DFT results

Q: What does r²SCAN give for a neutral Al-site vacancy (V_Al) (14-fold site) in intermetallic LuFe₄Al₈ [I4/mmm, tetragonal] (26-atom cell)?
A: The electronic DOS in a window of about ±0.4 eV centered on the Fermi energy is 0.507 states/eV per atom, the spin polarization near the Fermi level is -39.62 % and the maximum spin magnetic moment on a single atom is 2.135 Bohr magnetons.

Task: estimate the BLYP result for intermetallic LaCuIn [P31m, trigonal].
Answer: electronic DOS in a window of about ±0.4 eV centered on the Fermi energy 0.685 states/eV per atom